First-principles data

DFT-r2SCAN predicts that a neutral Pt vacancy (V_Pt) (site 1 of 3) in La2Pt4AuSn3 in No. 115 (supercell size: 30 atoms) has a density of states within about 0.4 eV of the Fermi level of 0.523 states/eV per atom.
DFT (LDA) predicts that AuIn2 in I4/mcm (remark: doubtful) has a density of states within about 0.4 eV of the Fermi level of 0.321 states/eV per atom.
DFT-HSE06 predicts that a Sn-on-Al substitution (Sn_Al) (site 1 of 2) in AgAl4 in No. 87 (1/32 substitution) has a density of states within about 0.4 eV of the Fermi level of 0.315 states/eV per atom.
DFT-r2SCAN gives a Se-on-Sb substitution (Se_Sb) (site 2 of 2) in Sc4AsSb3 in No. 65 (1/12 substitution) a density of states within about 0.4 eV of the Fermi level of 0.190 states/eV per atom.
HISS gives a Bi-on-Sc substitution (Bi_Sc) (6-fold site) in Sc7CBr12 in No. 146 (x_Bi = 7.14%) (remark: doubtful: a missing or small moment may come from starting with too little spin, or none) a density of states within about 0.4 eV of the Fermi level of 0.126 states/eV per atom.
DFT-r2SCAN gives Zr3TiMo4Ge4 in No. 6 a density of states within about 0.4 eV of the Fermi level of 0.464 states/eV per atom and an energy of mixing from ZrMoGe and TiMoGe in the Pnma structure of 9.196 meV/atom.
optPBE-vdW gives a neutral Hf vacancy (V_Hf) (next to 2 B and 3 N) in Hf4BN2 in No. 63 (supercell size: 42 atoms) a density of states within about 0.4 eV of the Fermi level of 0.428 states/eV per atom.
optPBE-vdW predicts that substitutional Ir (Ir_Au) in gold (Au) (1/27 substitution) (remark: doubtful) has a density of states within about 0.4 eV of the Fermi level of 0.318 states/eV per atom.
DFT-PBEsol predicts that an Al-on-Pt substitution (Al_Pt) in Sc3Ru2Pt in No. 164 (1/6 substitution) has a density of states within about 0.4 eV of the Fermi level of 0.395 states/eV per atom.
r2SCAN+D3(BJ) predicts that P substituting for S (site 1 of 5) in W2V2S5Se3 in P3m1 (20% P) has a density of states within about 0.4 eV of the Fermi level of 0.256 states/eV per atom, a spin polarisation near the Fermi level of 8.43 %, a net spin moment of the cell of 1.205 μB and a largest spin moment on one atom of 0.990 μB.
DFT-PBEsol gives Al substituting for Ga (11-fold site) in CaPd4Ga6 in P-6m2 (8.33% Al) a density of states within about 0.4 eV of the Fermi level of 0.348 states/eV per atom.
TM predicts that TaCo2 in No. 227 has a density of states within about 0.4 eV of the Fermi level of 1.337 states/eV per atom, a spin polarisation near the Fermi level of -15.21 % and a largest spin moment on one atom of 0.352 μB.